| Compound | System | Method | Remark | Result |
|---|---|---|---|---|
| amorphous HfO2 with 6.7 OH per 100 Å² of surface | reaction O-H* + ZrCp(NMe2)3 → O-Zr(C5H5)(NMe2)2* + HNMe2 (ZrCp(NMe2)3 = (cyclopentadienyl)tris(dimethylamido)zirconium) at a full inhibitor layer of aniline (bound by aniline + OH* → C6H6N* + H2O; 4.2 per nm²), 1.19 nm² slab cell, gas phase at 10 Pa | transition-state theory on ωB97M-V//r2SCAN+rVV10 | not checked against measurements; a surface atom is drawn up, over an unknown barrier; from a constrained structure, not a true saddle; one patch of a glass that a learned potential made; with estimated vibrations | log10 of the net rate per site in s⁻¹, ignoring competing reactions (150 °C) -21.1; log10 of the net rate per site in s⁻¹, ignoring competing reactions (250 °C) -18.1; log10 of the net rate per site in s⁻¹, ignoring competing reactions (350 °C) -16.0 |
| bare Ru(0001) | reaction SiC4H10* + SiC4H9* + H* → Si2C4H11* + C4H9* at a full inhibitor layer of butylsilane (bound by SiH3(nBu) → SiC4H10* + H2; 6.3 per nm²), 1.57 nm² cell | transition-state theory on r2SCAN+rVV10 | this method missed its lab check on layers' densities and losses; with estimated vibrations | Arrhenius activation energy of the forward reaction (250 °C) 2.52 eV; log10 of the prefactor of the forward reaction in s⁻¹ (250 °C) 13.4; log10 of the rate constant of the forward reaction in s⁻¹ (250 °C) -10.9; log10 of the forward rate per site in s⁻¹, ignoring the reverse reaction (250 °C) -10.9 |
| bare W(110) slab | reaction [C3H5O]* + HfCl4 → Cl* + [C3H5O]HfCl3 at a full inhibitor layer of acetone (bound by acetone → C3H5O* + ½ H2; 4.7 per nm²), 1.48 nm² slab cell, gas phase at 10 Pa | transition-state theory on rev-vdW-DF2//r2SCAN+rVV10 | not checked against measurements; from a constrained structure, not a true saddle; the top may be a constrained point on the way into the layer; with estimated vibrations | Arrhenius activation energy of the reaction from the adsorbed state (250 °C) 0.09 eV; log10 of the rate constant of the reaction from the adsorbed state in s⁻¹ (250 °C) 10.4; log10 of the reaction probability per collision (250 °C) -3.5 |
| clean TiN(100) | RuO4 adsorbed on a full inhibitor layer of methanesulfonic acid (bound by MeSO3H → CH3SO3* + ½ H2; 5.6 per nm²), less one molecule per cell,, 1.78 nm² of surface per supercell | transition-state theory on r2SCAN+rVV10 | not checked against measurements; with estimated vibrations | Arrhenius activation energy of molecular desorption (250 °C) 4.59 eV; log10 of the prefactor of molecular desorption in s⁻¹ (250 °C) 16.8; log10 of the rate constant of molecular desorption in s⁻¹ (150 °C) -37.8; log10 of the rate constant of molecular desorption in s⁻¹ (250 °C) -27.4; log10 of the rate constant of molecular desorption in s⁻¹ (350 °C) -20.3 |
| bare Cu(111) | bis(cyclopentadienyl)nickel adsorbed on a full inhibitor layer of aniline (bound by aniline → C6H6N* + ½ H2; 5.4 per nm²), less one molecule per cell,, 1.48 nm² cell | r2SCAN+rVV10 | not checked against measurements | molecular adsorption energy (negative if bound) -0.56 eV |
| amorphous SiO2 with 4.1 OH per 100 Å² of surface | trimethylgallium adsorbed on a full inhibitor layer of (dimethylamino)trimethylsilane (bound by SiMe3(NMe2) + H* → SiC3H9* + C2H7N; 2.8 per nm²), less one molecule per cell,, 1.45 nm² of surface per supercell | r2SCAN+rVV10 | one patch of a glass that a learned potential made; the slab has a lower form | shortest distance from the molecule's Ga to the surface's O 2.26 Å; height of the precursor's Ga above the undisturbed layer's top heavy atom 0.0 Å; net Bader charge of the adsorbed molecule -0.02 e |
| NH2/H-terminated Si(100)-(2×1) (one of each per dimer, all NH2 on the same side of the dimer row) | tricarbonyl(trimethylenemethane)ruthenium adsorbed on a full inhibitor layer of butanethiol (bound by BuSH + NH2* → C4H9S* + NH3; 3.4 per nm²), 1.18 nm² of surface per supercell | HSE06-D3(BJ)//r2SCAN+rVV10 | not checked against measurements | molecular adsorption energy (negative if bound) -0.48 eV |